DFT results

1. Hf2Zn3Si (Fmmm): PBEsol (remark: without LO-TO splitting) highest-frequency Γ mode without LO–TO splitting 359 cm-1
2. HfFe$_{2}$Ge (Fm$\bar{3}$m, no. 225): LDA (remark: without LO-TO splitting) highest-frequency Γ mode without LO–TO splitting 281 cm-1